DFT results

formula	system	method	isotropic ¹³C hyperfine coupling constant [MHz]	b(¹³C) (where A∥ = a + 2b) [MHz]	atomic spin population (Voronoi partitioning) [electrons]
4H-SiC	(v_Si–C_Si) defect complex, 4H polytype, charge -3, spin 1/2, on the hexagonal site of Si and the quasi-cubic site of Si, about Cs symmetry, nucleus: C with 1 C at 1.57 Å and 2 Si at 1.88 Å, with the most spin	DD-PBE0 on HSE06 geometries	112	64.9	0.713